Computed values

[r2SCAN meta-GGA] InGaZnO4 in a low-density amorphous state at 5.53 g/cm³, O atom (bonded to 3 In and 1 Zn; 3.71 Å from the defect) at interstitial H (charge -1; as H on metal; nearest metals In at 1.8 Å, In at 2.1 Å, Zn at 2.9 Å, In at 3.4 Å and In at 3.5 Å) (remark: such values missed their lab check; a learned potential made the glass; usually not the lowest form at this charge): quadrupole coupling C_Q of ¹⁷O = 2.74 MHz, field-gradient asymmetry η = 0.55